r2SCAN gives Sc2Hf3N5 in I4/mmm (slab: large) a DFT-r2SCAN adsorption energy of atomic hydrogen of -0.66 eV.
r2SCAN predicts that Al2TaVN4 in Pmmn has an optical dielectric constant calculated with r2SCAN of 12.57.
In experiments on TiS2 (P-3m1), the density is 3.27 g/cm³ (C6) and the cohesive energy is 4.94 eV per atom (heats of formation). r2SCAN predicts that TiS2 in P-3m1, no. 164 has a crystallographic density D_x of 3.07 g/cm³ and an atomisation energy per atom of 5.03 eV per atom.
r2SCAN predicts that a neutral Sc vacancy in Sc18Co8Ga4GeSi in P4/mmm (Sc-rich) has a formation energy of 0.7 eV.
r2SCAN gives PtNi3Ge4 in Pm, no. 6 a crystallographic density D_x of 9.73 g/cm³, a ΔE vs. competing phases of 7 meV per atom, an atomisation energy per atom of 4.71 eV per atom and a DOS at the Fermi level of 0.32 per eV per atom.
r2SCAN predicts that SnPd4 in I4/m, no. 87 has a magnetic moment of 0.0 μB/atom.
r2SCAN predicts that the (010) surface of SnIr2Te2S in Pc has an E_ad (intact CH4, r2SCAN) of -0.10 eV.
r2SCAN gives a (20-21) slab of WC-type NbN a surface energy γ of 3.0 J/m^2.